DFT results

We ran harmonic transition-state theory on RPBE//rev-vdW-DF2 on AlI4_ad → AlI3_ad + I_ad on Al-terminated γ-TiAl (110) (remark: a reactant or product has no intact minimum) and found that its log10 k_f(200 °C) in s⁻¹ is 12.3, its log10 k_f(300 °C) in s⁻¹ is 12.3 and its log10 k_f(400 °C) in s⁻¹ is 12.3.
We ran harmonic transition-state theory on rev-vdW-DF2 on the RuF5* + Si* → RuF4* + SiF* step on the (0001) surface of Ru (remark: this method missed its lab check on barriers) and found that its log10 of the forward rate coefficient in s⁻¹ per surface site at 200 °C, for unit coverages of the reactants is 8.4, its log10 of the forward rate coefficient in s⁻¹ per surface site at 300 °C, for unit coverages of the reactants is 9.2, its log10 of the forward rate coefficient in s⁻¹ per surface site at 400 °C, for unit coverages of the reactants is 9.8 and its log10 of the reverse rate coefficient in s⁻¹ per surface site at 300 °C, for unit coverages of the reacting species is -5.7.
When cleavage of fluorine from surface-bound SiFCH3, with SiCH3 and F both staying adsorbed, on CoSi2(111) terminated by silicon is calculated with harmonic transition-state theory on RPBE//rev-vdW-DF2, the log10 k_f(200 °C) in s⁻¹ is 4.2, the log10 k_f(300 °C) in s⁻¹ is 5.7, the log10 k_f(400 °C) in s⁻¹ is 6.8 and the log10 of the reverse rate coefficient in s⁻¹ per surface site at 300 °C, for unit coverages of the reacting species is 5.4.
When Al(CH3)3Cl(a) → Al(CH3)3(a) + Cl(a) on the Rh(111) facet is calculated with harmonic transition-state theory on RPBE//rev-vdW-DF2 (remark: a pose with a barely broken bond is lower; an earlier saddle may be higher; the saddle is mainly another motion than the bond's breaking; further bonds break past the saddle), the log10 k_f(200 °C) in s⁻¹ is 8.3, the log10 k_f(300 °C) in s⁻¹ is 9.1 and the log10 k_f(400 °C) in s⁻¹ is 9.7.
When the surface reaction CN(a) → C(a) + N(a) on the Ir(111) facet is calculated with harmonic transition-state theory on optB88-vdW//rev-vdW-DF2 (remark: the same calculation in rev-vdW-DF2 missed its lab check on barriers), the log10 k_f(200 °C) in s⁻¹ is -4.7, the log10 k_f(300 °C) in s⁻¹ is -1.8, the log10 k_f(400 °C) in s⁻¹ is 0.3 and the log10 of the reverse rate coefficient in s⁻¹ per surface site at 300 °C, for unit coverages of the reacting species is -4.0.
When CH3NH2* dissociation to CH2NH2* + H* on the NiAl(110) surface exposing both Al and Ni is calculated with harmonic transition-state theory on r²SCAN+rVV10//rev-vdW-DF2 (remark: the same calculation in rev-vdW-DF2 missed its lab check on barriers), the log10 k_f(200 °C) in s⁻¹ is -0.8, the log10 k_f(300 °C) in s⁻¹ is 1.5, the log10 k_f(400 °C) in s⁻¹ is 3.1, the log10 of the reverse rate coefficient in s⁻¹ per surface site at 300 °C, for unit coverages of the reacting species is 5.2 and the log10 of the reactive sticking coefficient at 300 °C is -5.3.
We ran harmonic transition-state theory on r²SCAN+rVV10//rev-vdW-DF2 on the reaction CH2NH2* → CH2NH* + H* on Al-terminated Al3Ta(110) (remark: the same calculation in rev-vdW-DF2 missed its lab check on barriers) and found that its log10 k_f(200 °C) in s⁻¹ is 2.0, its log10 k_f(300 °C) in s⁻¹ is 4.0, its log10 k_f(400 °C) in s⁻¹ is 5.3 and its log10 of the reverse rate coefficient in s⁻¹ per surface site at 300 °C, for unit coverages of the reacting species is 8.8.
We ran harmonic transition-state theory on r²SCAN+rVV10//rev-vdW-DF2 on CH3C(O)CC(CH3)O* dissociation to CH3CCC(CH3)O* + O* on the RhAl(110) surface exposing both Al and Rh (remark: the same calculation in rev-vdW-DF2 missed its lab check on barriers) and found that its log10 k_f(200 °C) in s⁻¹ is 4.7, its log10 k_f(300 °C) in s⁻¹ is 6.1, its log10 k_f(400 °C) in s⁻¹ is 7.0 and its log10 of the reverse rate coefficient in s⁻¹ per surface site at 300 °C, for unit coverages of the reacting species is 3.3.